Computed values

PBEsol predicts that AuCuAlInTe4 (C2) has a mixing energy relative to AuCuIn2Te4 and AuCuAl2Te4 in the I-4 structure of 5.632 meV/atom.

CAM-B3LYP gives Au2Cu2Al3InTe8 (C2) (remark: doubtful: it includes the strain energy of another functional's geometry) a mixing energy relative to AuCuIn2Te4 and AuCuAl2Te4 in the I-4 structure of 4.687 meV/atom.